First-principles data

## bis(N,N'-diisopropylacetamidinato)cobalt adsorbed on α-cristobalite SiO2(101) with 4.9 single silanols per nm², undissociated, 0.61 molecules/nm²
r²SCAN+rVV10 results
shortest hydrogen bond (O-H···N, from the surface's H to the acceptor): 1.75 Å
largest change in Co-N bond length on adsorption: 0.030 Å
largest change in C-N bond length on adsorption: 0.026 Å